Computed values

r2SCAN with spin–orbit coupling gives conduction-band electrons in bismuth indium oxide BiInO4 in P2/c, No. 13 (remark: The undoped crystal's own electrons and holes change the coefficient by 10 μV/K or more up to 10¹⁹ per cm³ at 600 K and up to 10¹⁹ at 900 K, and the second set's often at heavier doping and lower temperature too. Those values hang on the gap, and on giving electrons and holes the same relaxation time. r2SCAN usually makes a gap too narrow. HSE06 gives these bands a gap of 1.16 eV) a Seebeck coefficient at 900 K (doping 1e+18 per cm³) of -129 μV/K, a Seebeck coefficient at 900 K (doping 1e+19 per cm³) of -126 μV/K and a Seebeck coefficient at 900 K (doping 1e+20 per cm³) of -76 μV/K.
r2SCAN with spin–orbit coupling predicts that conduction-band electrons in luzonite AsCu3S4 (remark: The undoped crystal's own electrons and holes change the coefficient by 10 μV/K or more up to 10¹⁹ per cm³ at 300 K, up to 10²⁰ at 600 K and up to 10²⁰ at 900 K, and the second set's often at heavier doping and lower temperature too. Those values, of which some even have their sign reversed, hang on the overlap, and on giving electrons and holes the same relaxation time. r2SCAN can close a real gap. HSE06 gives these bands a gap of 0.72 eV) has a Seebeck coefficient at 900 K (doping 1e+18 per cm³) of 47 μV/K, a Seebeck coefficient at 900 K (doping 1e+19 per cm³) of 42 μV/K, a Seebeck coefficient at 900 K (doping 1e+20 per cm³) of 0 μV/K and a Seebeck coefficient at 900 K (doping 1e+21 per cm³) of -88 μV/K.
HSE06 with spin–orbit coupling predicts that mobile holes (h⁺) in magnesium zinc selenide MgZn2Se3 in Cc, No. 9 has a Seebeck coefficient at 900 K (doping 1e+18 per cm³) of 692 μV/K, a Seebeck coefficient at 900 K (doping 1e+19 per cm³) of 494 μV/K, a Seebeck coefficient at 900 K (doping 1e+20 per cm³) of 300 μV/K and a Seebeck coefficient at 900 K (doping 1e+21 per cm³) of 135 μV/K.
HSE06 with spin–orbit coupling gives conduction-band electrons in BiO6SbSr2 in C2/m, No. 12 a Seebeck coefficient at 900 K (doping 1e+18 per cm³) of -638 μV/K, a Seebeck coefficient at 900 K (doping 1e+19 per cm³) of -442 μV/K, a Seebeck coefficient at 900 K (doping 1e+20 per cm³) of -257 μV/K and a Seebeck coefficient at 900 K (doping 1e+21 per cm³) of -118 μV/K.